Ta in the Σ = 5 (310) symmetric tilt boundary of fcc Cu, tilt axis [001], solute coverage 1.24 atoms/nm² by RPBE (remark: the same calculation in r2SCAN missed its lab check) -> strongest-binding-site segregation energy, relative to the most stable site in bulk Cu (negative if bound) -0.82 eV
gaseous SbCl2⁺, singlet, cation of: antimony dichloride by ωB97X-D3(BJ) -> harmonic vibrational wavenumber (mode 1 of 3, in increasing order) 152 cm⁻¹, harmonic vibrational wavenumber (mode 2 of 3, in increasing order) 449 cm⁻¹, harmonic vibrational wavenumber (mode 3 of 3, in increasing order) 461 cm⁻¹
Lu₃Cu₃Ga₈ (Immm, orthorhombic), relaxed using the r2SCAN functional, a the shortest axis and c the longest by LAK -> specific Sharvin conductance, (001) plane 0.237 ×10¹⁵ S/m², specific Sharvin conductance, (100) plane 0.305 ×10¹⁵ S/m², specific Sharvin conductance, (010) plane 0.319 ×10¹⁵ S/m², specific Sharvin conductance, (110) plane 0.305 ×10¹⁵ S/m², specific Sharvin conductance, (101) plane 0.299 ×10¹⁵ S/m², specific Sharvin conductance, (011) plane 0.310 ×10¹⁵ S/m²
β-Si3N4(0001) with 6.0 OH and 6.0 NH per nm², reaction O-H* + Ru(PhEt)(Et-chd) → O-Ru(Et-chd)(PhEt·H)* (Ru(PhEt)(Et-chd) = (1-ethyl-1,4-cyclohexadiene)(ethylbenzene)ruthenium), 1.50 nm² cell by HSE06-D3(BJ)//r²SCAN+rVV10 (remark: r2SCAN+rVV10 missed its lab check on barriers; a lower path may exist; the slab has a lower form) -> surface reaction barrier starting from the adsorbed state 1.49 eV, transition-state energy relative to the separated reactants 0.54 eV
carbon at the coincidence-lattice interface of iridium (111) with the nitrogen-terminated (0001) face of WC-type TaN, solute coverage 1 atom per 1.02 nm², 16:13 coincidence cell, 13.9° rotation, TaN strained 2.7% and 2.7% by PBEsol (remark: the same calculation in r2SCAN missed its lab check; an idealized interface, with no sites tried inside the TaN; the fracture surfaces are metastable) -> Rice-Wang change in work of separation per solute atom, solute on the Ir fracture surface (negative if embrittling) -0.97 eV
AlF₃ in amorphous form, reaction Al* + 3 F* + 2 Al(CH3)3(g) → Al vacancy + 3 AlF(CH3)2(g) at a top Al atom (originally bonded to 5 F), in-plane supercell area: 1.39 nm2 by ωB97M-V//r²SCAN+rVV10 (remark: r2SCAN+rVV10 missed its lab check on which materials etch; one site of one small amorphous model) -> energy change of the overall reaction per etched atom 3.64 eV
reaction AlH3(N(CH3)3)* → AlH3* + N(CH3)3* on Al/Ni-terminated NiAl(110) precovered with 8.5 CO per nm², periodic surface cell of 0.94 square nanometres by harmonic transition-state theory on RPBE//rev-vdW-DF2 (remark: only an estimate, as no saddle converged; may be too fast, as any rise to the separated fragments isn't counted) -> log10 of the reactive uptake coefficient at 300 °C, excluding site blocking by the layer -17.3
Cs adatom on suspended graphene with a 5-7 tilt grain boundary (misorientation angle 21.8°) by HSE06+rVV10 on r²SCAN+rVV10 geometries (remark: the same calculation in r2SCAN+rVV10 missed its lab check) -> −ΔE_ads at the most stable site, relative to the free atom 2.17 eV, saddle-point energy for permeation relative to the free atom 14.49 eV, ΔE at the most stable site, relative to an adatom on the defect-free sheet -0.52 eV, saddle-point energy for permeation through the sheet, relative to an adatom on the pristine sheet 16.14 eV
amorphous HfO₂ surface bearing 6.7 OH groups per nm², reaction O-H* + Hf(OtBu)4 → O-Hf(OtBu)3* + tBuOH (Hf(OtBu)4 = tetrakis(tert-butoxo)hafnium) at a full inhibitor layer of acetylacetone (enol) (bound by Hacac + OH* → C5H7O2* + H2O; 3.3 per nm²), less one molecule per cell,, 1.19 nm² supercell, gas pressure 10 Pa by transition-state theory on r²SCAN+rVV10 (remark: not checked against measurements; a surface atom is drawn up, over an unknown barrier; an unconfirmed saddle; one patch of a glass that a learned potential made; with estimated vibrations) -> log kb (base 10, backward reaction, s⁻¹) at 250 °C 9.7, base-10 logarithm of the reactive sticking coefficient, 250 °C -22.6
the reaction MoO(NH2)Cl* → MoOCl* + NH2* on Mo/N-terminated β-Mo2N(001) by rev-vdW-DF2 -> Mo-N bond length in the transition state (breaking bond) 2.91 angstrom, magnitude of the imaginary frequency at the transition state in the rigid-slab approximation 165 cm⁻¹, q_Bader(ads) at the TS -1.13 e, ΔZPE‡ (forward) -0.05 eV
TiN(100) (clean surface), reaction Ru(chd)(CO)3 → Ru(chd)(CO)2* + CO* (Ru(chd)(CO)3 = tricarbonyl(1,3-cyclohexadiene)ruthenium) at a full inhibitor layer of pyridine (bound by pyridine → C5H4N* + ½ H2; 4.5 per nm²), 1.78 nm² periodic slab model by rev-vdW-DF2//r²SCAN+rVV10 (remark: not checked against measurements; a higher saddle may lie on the way; from a constrained structure, not a true saddle) -> transition-state energy relative to the separated reactants 1.89 eV, shift of the transition-state energy by the inhibitor, inhibited less uninhibited surface, each at its best site 2.35 eV
gaseous Hf(OMe)3(OH2), name: aquatrimethoxohafnium by ωB97M-V//ωB97X-D3(BJ) (remark: not checked against measurements) -> AEA (anion consists of loosely bound fragments) 0.34 eV
amorphous SiO₂ bearing 4.1 OH groups per square nanometer, I atom (bonded to Hf; I-Hf 2.69 Å; one of 2 alike) of intact adsorbed HfI4, at a coverage of 0.69/nm² by r²SCAN ΔSCF on r²SCAN+rVV10 geometries (remark: its lab check passed, but had no case like this; one small patch, and a learned potential made the glass; the surface is metastable, as it has a lower form) -> EB(I 3d5/2) (adsorbate-free surface E_vac = 0, calibrated to one experimental line) 624.72 eV
the reaction Ru(chd)(CO)* → Ru(CO)* + chd* on Ru(10-11), chd: 1,3-cyclohexadiene by r²SCAN+rVV10//rev-vdW-DF2 (remark: the same calculation in rev-vdW-DF2 missed its lab check; close to its periodic image, so may depend on the cell's size; the barrier may be too low, as DFT didn't follow the whole path; DFT didn't follow the whole path) -> activation barrier relative to the adsorbed reactant 1.43 eV
amorphous In-Ga-Zn-O (In:Ga:Zn = 1:3:2), In atom (bonded to 5 O at 2.08 to 2.21 Å), quenched structure 7, no defects by LAK on r²SCAN geometries (remark: such values missed their lab check, which had only other elements; a learned potential made the glass) -> C_Q(¹¹⁵In) 253 MHz
amorphous InGaZnO4 of low density (5.24 g/cm³), O atom (bonded to 1 In, 1 Ga and 2 Zn; 2.95 Å from the defect) at an O vacancy (charge 0; the missing O was bonded to 2 Ga and 1 Zn; nearest metals Zn at 1.4 Å, Ga at 1.7 Å, Ga at 2.8 Å, Ga at 3.6 Å and In at 3.7 Å) by r2SCAN (remark: not checked against measurements; a learned potential made the glass; with the core hole its sign may differ) -> initial-state O 1s core-level binding energy shift relative to the O average in the defect-free film -0.19 eV, ΔEB(O 1s, initial state) with respect to the same site in the defect-free cell -0.16 eV
monoclinic β-Ga₂O₃ (C2/m) with 1.67% of the Ga atoms replaced by Hf (6.3×10²⁰ cm⁻³), neutral dopant in a periodic supercell, site coordinated by 6 O, undoped r2SCAN lattice parameters, without SOC by TASK on r²SCAN geometries (remark: not checked against measurements) -> EF − EC (undoped host with the same number of electrons in jellium) 0.776 eV
otherwise H-passivated (111) surface of Si, band of the Si-H stretch of SiH bonded to two Cl and Si (one mode per cell) at the reacting site after the step SiH2Cl2(g) → SiHCl2* + H* (at two neighbouring top atoms (bare Si and bare Si)), slab model with a cell area of 1.2 nm² by rev-vdW-DF2 (remark: not checked against measurements; the product may have lower forms) -> infrared intensity I⊥ (per cell, field perpendicular to the surface plane) 4.0 km/mol
amorphous In-Ga-Zn-O (In:Ga:Zn = 1:1:2), O atom (bonded to 4 Zn; 3.31 Å from the defect) at an O vacancy holding one H (charge -1; as H on metal; the missing O was bonded to 2 In and 2 Zn; nearest metals Zn at 1.6 Å, In at 1.9 Å, Zn at 2.3 Å, In at 2.8 Å and Zn at 3.5 Å) by LAK on r²SCAN geometries (remark: such values missed their lab check; a learned potential made the glass; metals trap two of the electrons, and in HSE06 such forms are almost never as stable as charge +1) -> ¹⁷O quadrupole coupling constant (C_Q) 1.78 MHz
pyridine adsorbed on bare GaAs(110), coverage 0.74 per nm², intact by r²SCAN+rVV10 -> shortest N-Ga bond length between adsorbate and surface 2.09 angstrom
Sc single atom on pristine 1T-phase PtS₂ monolayer, free-standing, at the saddle point for penetration through the sheet by r²SCAN+rVV10 -> deformation energy of the sheet 6.20 eV
Co native oxide surface model: wurtzite CoO(0001), 5.7 OH/nm², all bridging, tetrakis(dimethylamido)hafnium adsorbed on a full inhibitor layer of aniline (bound by aniline + OH* → C6H6N* + H2O; 3.6 per nm²), less one molecule per cell,, 1.40 nm² periodic slab model by HSE06-D3(BJ)//r²SCAN+rVV10 (remark: not checked against measurements; includes a rearrangement of the surface) -> molecular ΔE_ads (negative for binding) -1.10 eV
bare Mo(110), Ta atom (in C8H24N4Ta; bonded to 4 N, and to Mo of the surface) of the adsorbed product of the step Ta(NMe2)5 → Ta(NMe2)4* + NMe2*, coverage 0.89 per nm² by PBEsol ΔSCF on r²SCAN+rVV10 geometries (remark: its lab check passed, but had no case like this; its calibration, in a metal, may not carry over; the product may have lower forms; less sure for a transition metal in a compound) -> Ta 4f7/2 core-electron binding energy (CEBE) from EF on a scale anchored to one measured line 23.64 eV
gas-phase reaction SiH3Cl → SiH3 + Cl by a collision-limit estimate on PBE0-D3(BJ) (remark: not checked against measurements) -> log10 k∞ (s⁻¹), upper bound, 200 °C -32.2, log10 k∞ (s⁻¹), upper bound, 300 °C -23.7, log10 k∞ (s⁻¹), upper bound, 400 °C -17.7